r²SCAN+rVV10 predicts that Y6Sn2TeSe3 in C2/m, monoclinic has a number of electrons in occupied 4d states per Y atom of 2.1, an occupied Y 4d band center relative to the Fermi level of -3.12 eV, a number of electrons in occupied 5s states per Sn atom of 1.3, an occupied Sn 5s band center relative to the Fermi level of -7.47 eV, a number of electrons in occupied 5p states per Sn atom of 3.2 and an occupied Sn 5p band center relative to the Fermi level of -1.81 eV.

r2SCAN gives NaPbF5 in C2/c, monoclinic a number of electrons in occupied 6s states per Pb atom of 0.8, a lead 6s band centre (filled states only, valence band top at zero) of -5.84 eV, a number of electrons in occupied 6p states per Pb atom of 0.6, a lead 6p band centre (filled states only, valence band top at zero) of -2.49 eV, a number of electrons in occupied 2p states per F atom of 5.6 and a fluorine 2p band centre (filled states only, valence band top at zero) of -1.11 eV.

r2SCAN predicts that olivine-type CaYGaO4 in Pnma, orthorhombic has a number of electrons in occupied 4d states per Y atom of 1.1, an yttrium 4d band centre (filled states only, valence band top at zero) of -1.87 eV, a number of electrons in occupied 4s states per Ga atom of 0.6, a gallium 4s band centre (filled states only, valence band top at zero) of -6.10 eV, a number of electrons in occupied 4p states per Ga atom of 0.8 and a gallium 4p band centre (filled states only, valence band top at zero) of -2.50 eV.

r2SCAN gives Cr6NiRh5 in Immm, orthorhombic a number of electrons in occupied 3d states per Cr atom of 4.9, an occupied Cr 3d band center relative to the Fermi level of -1.97 eV, a number of electrons in occupied 3d states per Ni atom of 8.8, an occupied Ni 3d band center relative to the Fermi level of -1.94 eV, a number of electrons in occupied 4d states per Rh atom of 8.3 and an occupied Rh 4d band center relative to the Fermi level of -2.87 eV.